Calculated properties

- Sc3RuGa2Al3 (P-62m): PBEsol theoretical bandgap 0.00 eV
- CuAgBa₂Sb₂ (P6̄m2): HSE06 theoretical bandgap 0.46 eV
- ZnTe (P6₄22), +2.25% shear strain between [0001] and [1-100]: rSCAN theoretical bandgap 0.93 eV; vs observed: unstrained ZnTe (zincblende, F-43m): band gap 2.3 eV
- ordered Ga₀.₇₅Al₀.₂₅As₀.₂₅Sb₀.₇₅ (Pmm2), -2.4% biaxial strain in the (100) plane: HSE06 theoretical bandgap 0.96 eV
- Al₂GaP₂As (I4̄m2): Hartree-Fock theoretical bandgap 7.58 eV
- Mo₃TaTi₂ (Cmmm), +2% uniaxial strain along [100], other dimensions held: LDA theoretical bandgap 0.00 eV
- ordered ZrS₀.₅Se₁.₅ (P1̄): LDA theoretical bandgap 0.29 eV
- Rb2MgCdAs2 (P-4m2): BEEF-vdW theoretical bandgap 0.40 eV
- InAl3Sb4 (Pmm2): GLLB-SC theoretical bandgap 1.59 eV
- AlS (P6₃/mmc), at 6 GPa: optPBE-vdW theoretical bandgap 1.25 eV
- Ti2Ni (I4/mcm), on the lattice of Hf2Ni: HSE12s theoretical bandgap 0.00 eV
- Mn₂CaP₂ (P3̄m1), +0.75% uniaxial strain along [0001]: LDA theoretical bandgap 0.00 eV
- LaInS2 (R3m): HSE06 theoretical bandgap 2.09 eV
- Ga₂Mn₂LaC (P4/mmm): PBEsol theoretical bandgap 0.00 eV
- CrRb₂F₅ (P4/mmm), +1.5% biaxial strain in the (001) plane: HSE03 theoretical bandgap 4.85 eV
- Ti2Pb (Cmcm): HISS theoretical bandgap 0.00 eV